Simulation summary

| formula | space group | method | remark | formation energy per atom [eV per atom] |
|---|---|---|---|---|
| magnesium platinum arsenide (MgPtAs) | F4̄3m | vdW-DF-cx | doubtful: it includes the strain energy of another functional's geometry | -0.57 |
| O₅Sc₂Si | I4₁/amd | LDA | doubtful: it includes the strain energy of another functional's geometry | -3.56 |
| CoGaMo₄S₆Se₂ | R3m | GGA-PBEsol | - | -0.70 |
| Co4W2Si3Ge | Amm2 | GGA-PBEsol | - | -0.12 |
| La₂Co₃Ir intermetallic | R3̄m | rMS-RPBEl | doubtful: it includes the strain energy of another functional's geometry | -0.16 |
| scandium molybdenum oxide (Sc₂MoO₆) | P4₂/mnm | SCAN+rVV10 | doubtful: it includes the strain energy of another functional's geometry | -3.17 |
| WMo2ReSe8 | Pm | r2SCAN+D3(BJ)-ATM | - | -0.56 |
| ScNi4Au | F-43m | SCAN+rVV10 | - | -0.42 |